Calculated properties

Calculations on interstitial H<sub>2</sub> in a-InGaZnO<sub>4</sub> (cooling rate 270 K/ps) (mean over sites beside voids) with HISS + transition-state theory with r2SCAN prefactors (remark: a learned potential made the glass; not checked against measurements) yield a log10 of the lowest-barrier hop's rate per second (charge 0, H2 moves to another place, at 100 °C) of 2.7, a log10 of the lowest-barrier hop's rate per second (charge 0, H2 moves to another place, at 250 °C) of 5.4 and a log10 of the lowest-barrier hop's rate per second (charge 0, H2 moves to another place, at 400 °C) of 7.0. Calculations on LuPd2Si2 [I4/mmm] with PBEsol + Boltzmann transport (remark: the same calculation in r2SCAN missed its lab check) yield a phonon-limited resistivity at 373 K (along a) of 29.7 μΩ cm, a phonon-limited resistivity at 373 K (along c) of 12.5 μΩ cm and a phonon-limited resistivity at 373 K (averaged over directions) of 20.3 μΩ cm.